{"formula": "NaNbO3", "sg": "Pnma", "xc": "r2SCAN meta-GGA", "shear modulus [GPa]": 96, "Young's modulus [GPa]": 230}
{"formula": "Sc3ZrO", "sg": "P4/mmm", "xc": "r2SCAN meta-GGA", "shear modulus [GPa]": 37, "Young's modulus [GPa]": 98}